Fe2CuCo2NiCdGa (Pmm2, No. 25), (1+1) SL; SevenNet-l3i5 (machine-learned potential); Debye temperature (elastic): 337.7 K
AgCuCdSnSe2S2 (C2, No. 5), (1+1) SL; MACE-MPA-0 (machine-learned potential); Debye temperature (elastic): 193.3 K